rVV10 run on ZrS2Br2 in C2/m finished: bulk elastic modulus = 24 GPa
PET-OMat-S (machine-learned potential) run on Zr4Si4Te2SeS in I4mm finished: bulk elastic modulus = 68 GPa
EAM (force field) run on Ag5Au3 in Pmm2 finished: bulk elastic modulus = 115 GPa
PET-MAD-S 1.6 (machine-learned potential) run on Fr2Zn2Te3 in C2/m finished: bulk elastic modulus = 18 GPa
r2SCAN meta-GGA run on K2MgZrSeS3 in Pm finished: bulk elastic modulus = 48 GPa
GGA-PBEsol run on Cd2HgS2Te in I-4m2 finished: bulk elastic modulus = 53 GPa
rVV10 run on Bi2SSe2 in Cm finished: bulk elastic modulus = 38 GPa
GGA-PBEsol run on KLiNb2O6 in R3 finished: bulk elastic modulus = 52 GPa
PET-OMAD-S (machine-learned potential) run on CaPd2GaGe in P4/nmm finished: bulk elastic modulus = 91 GPa
GGA-PBEsol run on Pt12Ni3Cu in P4/mmm finished: bulk elastic modulus = 269 GPa
GGA-PBEsol run on CaZr5N6 in C2/m finished: bulk elastic modulus = 241 GPa
GGA-PBEsol run on La3YPtCu3 in Pmm2 finished: bulk elastic modulus = 61 GPa
GGA-PBEsol run on V7Ge in I4/mmm finished: bulk elastic modulus = 195 GPa
r2SCAN meta-GGA run on inverse Heusler Fe2CoAl (remark: doubtful) finished: bulk elastic modulus = 165 GPa
r2SCAN meta-GGA run on Li4CaSc3 in Cmmm finished: bulk elastic modulus = 30 GPa
GGA-PBEsol run on Mg3ZnCd2Se3Te3 in Cm finished: bulk elastic modulus = 45 GPa
MACE-MPA-0 (machine-learned potential) run on MgSc5Ni4 in P4/mmm finished: bulk elastic modulus = 80 GPa
GGA-PBEsol run on In3NAsSb in Cm finished: bulk elastic modulus = 64 GPa
r2SCAN meta-GGA run on Hf4ZrCo5 in P4/mmm (remark: doubtful) finished: bulk elastic modulus = 147 GPa
r2SCAN meta-GGA run on La2Zn2AlIn in Cm finished: bulk elastic modulus = 56 GPa
GGA-PBEsol run on In4GaAs3Sb2 in R3m finished: bulk elastic modulus = 50 GPa
SevenNet-l3i5 (machine-learned potential) run on Sc2InSi2 in P4/mbm finished: bulk elastic modulus = 89 GPa
r2SCAN meta-GGA run on MgZnGeSiAs4 in I-4 finished: bulk elastic modulus = 68 GPa
GGA-PBEsol run on Ir4Rh4Ni in I4/mmm finished: bulk elastic modulus = 330 GPa
PET-OMat-S (machine-learned potential) run on V5MnRu6 in Cmmm (remark: not the ground state) finished: bulk elastic modulus = 230 GPa
PET-OMat-S (machine-learned potential) run on Sr4Ir4Ga2SiGe in I4mm finished: bulk elastic modulus = 41 GPa
r2SCAN meta-GGA run on Ba2CaMgCd2P2As2 in Cm finished: bulk elastic modulus = 50 GPa
MACE-MPA-0 (machine-learned potential) run on La4PtCu3 in Pmm2 finished: bulk elastic modulus = 44 GPa
GGA-PBEsol run on PdAu12In6 in R-3 finished: bulk elastic modulus = 105 GPa
PET-OMat-S (machine-learned potential) run on Fe3Ni3Pd2 in Cmmm finished: bulk elastic modulus = 161 GPa
SevenNet-0 (machine-learned potential) run on Li2NbVSe4 in P-6m2 finished: bulk elastic modulus = 50 GPa
GGA-PBEsol run on TaPd3 in P2_1/m finished: bulk elastic modulus = 238 GPa